* SrCa2Au in P4mm: GGA-PBEsol heat of formation -0.4 eV/atom
* Sc5In in P-62m: HSE06 hybrid DFT heat of formation -0.2 eV/atom
* ordered Mg$_{0.75}$Hg$_{0.25}$Te in No. 65: SevenNet-l3i5 (machine-learned potential) heat of formation -0.6 eV/atom
* Mg$_{2}$ZnTe$_{3}$ in No. 36: GGA-PBEsol heat of formation -0.7 eV/atom